Calculated properties

crystal; space group; case; theory; remark; result
beta-trisilicon tetranitride; P63/m, No. 176; nearest-neighbor P_Si–H_i pair, charge -1, spin 1/2, about C1 symmetry, nucleus: N with 2 Si at 1.74 Å and 1 P at 1.76 Å, 1.76 Å from the atom with the most spin; r²SCAN on HSE06 geometries; this charge is never the stable one; "quadrupole coupling eQVzz/h of ¹⁴N -2.81 MHz; net spin on the atom (in its Voronoi cell) 0.058 electrons"
wurtzite gallium(III) nitride; P63mc, No. 186; nearest-neighbor Fe_Ga–H_i pair, charge +1, spin 5/2, about C3v symmetry, nucleus: N with 1 Fe at 1.91 Å and 3 Ga at 1.95 to 1.99 Å, 1.91 Å from the atom with the most spin, mean of 3 alike; r²SCAN on HSE06 geometries; -; "quadrupole coupling eQVzz/h of ¹⁴N -0.87 MHz; net spin on the atom (in its Voronoi cell) 0.221 electrons"
wurtzite aluminium nitride; -; nearest-neighbor V_N–H_i pair, charge +1, spin 1/2, about C1 symmetry, nucleus: N with 4 Al at 1.85 to 1.90 Å, 1.85 Å from the atom with the most spin, mean of 2 alike; PBEsol on HSE06 geometries; "this charge is never the stable one; the sign means little, as η is near 1"; quadrupole coupling eQVzz/h of ¹⁴N 0.17 MHz
zinc blende boron nitride; -; nearest-neighbor V_B–V_N pair, charge +1, spin 1/2, about Cs symmetry, nucleus: N with 4 B at 1.56 to 1.59 Å, 2.45 Å from the atom with the most spin; r²SCAN on HSE06 geometries; -; "quadrupole coupling eQVzz/h of ¹⁴N 0.11 MHz; net spin on the atom (in its Voronoi cell) 0.038 electrons"